Simulation summary

According to r²SCAN+rVV10, SnTaS3 (space group Pnma) has a mean net atomic charge of Sn from Bader analysis of 1.09 e, a mean net atomic charge of Ta from Bader analysis of 1.97 e and a mean net atomic charge of S from Bader analysis of -1.02 e.
At the r2SCAN meta-GGA level, FeGeS (space group P21/c) shows a mean net atomic charge of Fe from Bader analysis of 0.36 e, a mean net atomic charge of Ge from Bader analysis of 0.39 e and a mean net atomic charge of S from Bader analysis of -0.75 e.
According to r2SCAN meta-GGA, PbEuF7 (space group P2_1) has a mean net atomic charge of Pb from Bader analysis of 2.56 e, a mean net atomic charge of Eu from Bader analysis of 2.38 e and a mean net atomic charge of F from Bader analysis of -0.71 e.
At the r2SCAN meta-GGA level, Sc3Ni2Cu (space group P4/mmm) shows a mean net atomic charge of Sc from Bader analysis of 1.49 e, a mean net atomic charge of Ni from Bader analysis of -1.55 e and a mean net atomic charge of Cu from Bader analysis of -1.36 e.
According to r2SCAN meta-GGA, Ni2FeAl (space group I4/mmm) has a mean net atomic charge of Ni from Bader analysis of -1.07 e, a mean net atomic charge of Fe from Bader analysis of 0.32 e and a mean net atomic charge of Al from Bader analysis of 1.82 e.
At the r2SCAN meta-GGA level, LaNi2SnSb (space group P4/nmm) shows a mean net atomic charge of La from Bader analysis of 1.53 e, a mean net atomic charge of Ni from Bader analysis of -0.48 e, a mean net atomic charge of Sn from Bader analysis of -0.07 e and a mean net atomic charge of Sb from Bader analysis of -0.49 e.
According to r²SCAN+rVV10, Ba2AsI (space group R-3m) has a mean net atomic charge of Ba from Bader analysis of 1.35 e, a mean net atomic charge of As from Bader analysis of -1.88 e and a mean net atomic charge of I from Bader analysis of -0.83 e.
At the r2SCAN meta-GGA level, Y5Re2O12 (space group C2/m) shows a mean net atomic charge of Y from Bader analysis of 2.25 e, a mean net atomic charge of Re from Bader analysis of 2.29 e and a mean net atomic charge of O from Bader analysis of -1.32 e.
According to r²SCAN+rVV10, Sr2AuGaP (space group P21/m) has a mean net atomic charge of Sr from Bader analysis of 1.40 e, a mean net atomic charge of Au from Bader analysis of -1.33 e, a mean net atomic charge of Ga from Bader analysis of 0.26 e and a mean net atomic charge of P from Bader analysis of -1.73 e.
At the r2SCAN meta-GGA level, Hf4MoZn3 (space group P4/mmm) shows a mean net atomic charge of Hf from Bader analysis of 1.09 e, a mean net atomic charge of Mo from Bader analysis of -1.24 e and a mean net atomic charge of Zn from Bader analysis of -1.04 e.
At the r2SCAN meta-GGA level, CaAu3Al3 (space group P2_1/m) shows a mean net atomic charge of Ca from Bader analysis of 1.45 e, a mean net atomic charge of Au from Bader analysis of -2.22 e and a mean net atomic charge of Al from Bader analysis of 1.73 e.
According to r2SCAN meta-GGA, Ti4VS8 (space group R-3m) has a mean net atomic charge of Ti from Bader analysis of 1.79 e, a mean net atomic charge of V from Bader analysis of 1.42 e and a mean net atomic charge of S from Bader analysis of -1.07 e.
At the r²SCAN+rVV10 level, dithionitronium hexafluoroarsenate ((NS2)(AsF6)) (space group C2/m) shows a mean net atomic charge of As from Bader analysis of 3.26 e, a mean net atomic charge of N from Bader analysis of -1.50 e, a mean net atomic charge of S from Bader analysis of 1.22 e and a mean net atomic charge of F from Bader analysis of -0.70 e.
According to r2SCAN meta-GGA, La8RhCu2 (space group C2/m) has a mean net atomic charge of La from Bader analysis of 0.69 e, a mean net atomic charge of Rh from Bader analysis of -2.16 e and a mean net atomic charge of Cu from Bader analysis of -1.69 e.
At the r²SCAN+rVV10 level, In7Se10 (space group R32) shows a mean net atomic charge of In from Bader analysis of 1.07 e and a mean net atomic charge of Se from Bader analysis of -0.75 e.
According to r²SCAN+U, Fr2RbFeF6 (space group Fm-3m) has a mean net atomic charge of Fr from Bader analysis of 0.94 e, a mean net atomic charge of Rb from Bader analysis of 0.90 e, a mean net atomic charge of Fe from Bader analysis of 2.13 e and a mean net atomic charge of F from Bader analysis of -0.82 e.
According to r2SCAN meta-GGA, TaCo2Pd (space group P4/mmm) has a mean net atomic charge of Ta from Bader analysis of 1.37 e, a mean net atomic charge of Co from Bader analysis of -0.27 e and a mean net atomic charge of Pd from Bader analysis of -0.82 e.
At the r²SCAN+rVV10 level, Bi3SeCl7 (space group P3m1) shows a mean net atomic charge of Bi from Bader analysis of 1.60 e, a mean net atomic charge of Se from Bader analysis of -0.64 e and a mean net atomic charge of Cl from Bader analysis of -0.59 e.
At the r2SCAN meta-GGA level, YIn2 (space group P6/mmm) shows a mean net atomic charge of Y from Bader analysis of 1.40 e and a mean net atomic charge of In from Bader analysis of -0.70 e.
At the r2SCAN meta-GGA level, Hf3Ru2Cu (space group P4/mmm) shows a mean net atomic charge of Hf from Bader analysis of 1.51 e, a mean net atomic charge of Ru from Bader analysis of -1.65 e and a mean net atomic charge of Cu from Bader analysis of -1.22 e.
According to r²SCAN+U, FeInGaO4 (space group Imma) has a mean net atomic charge of Fe from Bader analysis of 1.46 e, a mean net atomic charge of In from Bader analysis of 1.96 e, a mean net atomic charge of Ga from Bader analysis of 1.92 e and a mean net atomic charge of O from Bader analysis of -1.33 e.
According to r²SCAN+U+rVV10, C6H12K2MnN8O16 (space group P-1) has a mean net atomic charge of K from Bader analysis of 0.89 e, a mean net atomic charge of Mn from Bader analysis of 1.62 e, a mean net atomic charge of C from Bader analysis of 0.89 e, a mean net atomic charge of O from Bader analysis of -0.91 e, a mean net atomic charge of N from Bader analysis of -0.21 e and a mean net atomic charge of H from Bader analysis of 0.63 e.
At the r2SCAN meta-GGA level, Ba6IrPt2Au (space group R3) shows a mean net atomic charge of Ba from Bader analysis of 1.08 e, a mean net atomic charge of Ir from Bader analysis of -1.92 e, a mean net atomic charge of Pt from Bader analysis of -1.64 e and a mean net atomic charge of Au from Bader analysis of -1.30 e.
At the r2SCAN meta-GGA level, Ba3Rh4Ge4 (space group I-43m) shows a mean net atomic charge of Ba from Bader analysis of 1.21 e, a mean net atomic charge of Rh from Bader analysis of -0.66 e and a mean net atomic charge of Ge from Bader analysis of -0.25 e.